First-principles data

Ge4Te5 [R3m], no spin | r2SCAN+rVV10 | mass density 6.24 g/cm^3 | atomisation energy per atom 3.23 eV atom⁻¹ | density of states at the Fermi energy 0.378 per eV per atom
Ba3ScSbTeS3 [P-3] | r2SCAN+rVV10 | mass density 4.86 g/cm^3 | energy relative to competing phases 77 meV atom⁻¹ | atomisation energy per atom 4.84 eV atom⁻¹
half-Heusler ScAuSn | DFT (r2SCAN) | mass density 8.87 g/cm^3 | energy relative to competing phases -165 meV atom⁻¹ | atomisation energy per atom 4.39 eV atom⁻¹
Lu2ScO3 [No. 59] | DFT (r2SCAN) | mass density 7.69 g/cm^3 | energy relative to competing phases 131 meV atom⁻¹ | atomisation energy per atom 6.62 eV atom⁻¹ | density of states at the Fermi energy 0.20 per eV per atom
Co2Ti10N5TeI2 [P-4m2] | DFT (r2SCAN) | mass density 4.94 g/cm^3 | energy relative to competing phases 98 meV atom⁻¹ | atomisation energy per atom 5.48 eV atom⁻¹ | density of states at the Fermi energy 0.46 per eV per atom
CsZnScS3 [No. 63] | r2SCAN+rVV10 | mass density 3.82 g/cm^3 | energy relative to competing phases -17 meV atom⁻¹ | atomisation energy per atom 4.34 eV atom⁻¹
α-KrF2 [I4/mmm] | r2SCAN+rVV10 | mass density 3.84 g/cm^3 | energy relative to competing phases -49 meV atom⁻¹ | atomisation energy per atom 0.75 eV atom⁻¹ [observed: KrF2 (tetragonal): density = 3.24 g/cm³ (298 K)]
Pb3CdO4 [No. 218] | DFT (r2SCAN) | mass density 9.31 g/cm^3 | energy relative to competing phases 312 meV atom⁻¹ | density of states at the Fermi energy 0.03 per eV per atom
Sn20Te9S30Cl20 [No. 1], no spin | r2SCAN+rVV10 | mass density 3.85 g/cm^3 | atomisation energy per atom 3.31 eV atom⁻¹
Ag3PbGe2Si2P6 [No. 42] | DFT (r2SCAN) | mass density 5.41 g/cm^3 | energy relative to competing phases -21 meV atom⁻¹ | atomisation energy per atom 3.60 eV atom⁻¹
Y4ON3 [No. 221] | DFT (r2SCAN) | mass density 5.97 g/cm^3 | energy relative to competing phases 14 meV atom⁻¹ | atomisation energy per atom 6.51 eV atom⁻¹ | density of states at the Fermi energy 0.15 per eV per atom
InV3O8 [No. 1] | r2SCAN+U | mass density 4.41 g/cm^3 | energy relative to competing phases 88 meV atom⁻¹
MgFe2PdO6 [Pna21] | r2SCAN+U | mass density 5.09 g/cm^3 | energy relative to competing phases 40 meV atom⁻¹
TiNbRu2 [No. 123] | DFT-PBEsol | mass density 9.65 g/cm^3 | energy relative to competing phases 26 meV atom⁻¹ | density of states at the Fermi energy 0.78 per eV per atom
Be8Si3 [Ibam] | DFT (r2SCAN) | mass density 2.37 g/cm^3 | energy relative to competing phases 370 meV atom⁻¹ | atomisation energy per atom 3.67 eV atom⁻¹ | density of states at the Fermi energy 0.28 per eV per atom
Cu4Si2SeS5 [No. 1] | DFT (r2SCAN) | mass density 4.25 g/cm^3 | energy relative to competing phases 17 meV atom⁻¹ | atomisation energy per atom 4.03 eV atom⁻¹
silver indium sulfide (AgInS2) [No. 166] | r2SCAN+rVV10 | mass density 5.04 g/cm^3 | energy relative to competing phases 38 meV atom⁻¹ | atomisation energy per atom 3.51 eV atom⁻¹ [observed: AgInS2 (chalcopyrite, I-42d): density = 5 g/cm³ (low-temperature form)]
Tl6PbBr8 [No. 148] | r2SCAN+rVV10 | mass density 6.53 g/cm^3 | energy relative to competing phases 36 meV atom⁻¹ | atomisation energy per atom 2.88 eV atom⁻¹
ScAl7N8 [No. 6] | DFT (r2SCAN) | mass density 3.30 g/cm^3 | energy relative to competing phases 99 meV atom⁻¹ | atomisation energy per atom 5.82 eV atom⁻¹
Al4Si3O12 [No. 122] | DFT (r2SCAN) | mass density 3.59 g/cm^3 | energy relative to competing phases 20 meV atom⁻¹ | atomisation energy per atom 6.45 eV atom⁻¹
Li6VSe4Br3 [R3] | DFT (r2SCAN) | mass density 3.15 g/cm^3 | energy relative to competing phases 31 meV atom⁻¹ | atomisation energy per atom 3.38 eV atom⁻¹
Ra2ThPt2Au4 [No. 164] | DFT (r2SCAN) | mass density 12.65 g/cm^3 | energy relative to competing phases 115 meV atom⁻¹ | atomisation energy per atom 4.58 eV atom⁻¹ | density of states at the Fermi energy 0.41 per eV per atom
TiCu4Si [No. 63] | DFT (r2SCAN) | mass density 7.25 g/cm^3 | energy relative to competing phases 20 meV atom⁻¹ | atomisation energy per atom 4.42 eV atom⁻¹ | density of states at the Fermi energy 0.37 per eV per atom
half-Heusler TiPdSb | DFT (r2SCAN) | mass density 7.60 g/cm^3 | energy relative to competing phases 82 meV atom⁻¹ | atomisation energy per atom 4.34 eV atom⁻¹ | density of states at the Fermi energy 0.74 per eV per atom